We ran GGA-PBE on ordered Hf0.5Zr0.5O2 in Pmmn (uniaxial strain ∥ [100]: -0.5%) and found that its maximum distance from Hf to its first-shell neighbors is 2.070 Å and its mean lateral strain ε_lat is 0.177 %.